Calculated properties

With r2SCAN+D3(BJ), we obtain for the (100) surface of CaY2O2 (I4/mmm) (7.8 Å film) a computed band gap of 0.00 eV. Calculations on a (100) thin film of GaAg2SrS4 (thickness ≈ 10 Å, indices referred to the ordered cell) with rev-vdW-DF2 yield an E_vac − E_F of 6.14 eV.